DFT results

## Sr2ZrHfO6 in P4/mbm
GGA-PBE results
remark: doubtful: it includes the strain energy of another functional's geometry
relative energy E_rel (reference: I4/m ordering): 0.051 meV atom⁻¹

## Ba2ZrSnO6 in P4/mmm, 33% unlike-species pairs, P4/mmm ordering
rigid-ion Morse (force field) results
relative energy E_rel (reference: I4/m ordering): 2.688 meV atom⁻¹

## Sr2ZrSnO6 in P4/mbm
DFT-LDA results
remark: doubtful: it includes the strain energy of another functional's geometry
relative energy E_rel (reference: I4/m ordering): 9.601 meV atom⁻¹

## Sr2ZrTiO6 in P4/mcc
HSE03 results
remark: doubtful: it includes the strain energy of another functional's geometry
relative energy E_rel (reference: I4/m ordering): 14.51 meV atom⁻¹

## Sr2MgWO6 (strontium magnesium tungstate) in P4/mbm
GGA-PBE results
remark: doubtful
relative energy E_rel (reference: I4/m ordering): 186.8 meV atom⁻¹

## Sr2TiSnO6 in P4/mbm
rSCAN results
remark: doubtful: it includes the strain energy of another functional's geometry
relative energy E_rel (reference: I4/m ordering): -2.229 meV atom⁻¹

## Sr2HfTiO6 in P4/mbm
RPBE results
remark: doubtful: it includes the strain energy of another functional's geometry
relative energy E_rel (reference: I4/m ordering): 0.317 meV atom⁻¹

## Sr2HfRuO6 in P4/mbm
r²SCAN results
remark: doubtful: it includes the strain energy of another functional's geometry
relative energy E_rel (reference: I4/m ordering): 8.693 meV atom⁻¹

## Sr2NiWO6 (strontium nickel tungstate) in P4/mbm
DFT-LDA results
remark: doubtful: it includes the strain energy of another functional's geometry
relative energy E_rel (reference: I4/m ordering): 62.58 meV atom⁻¹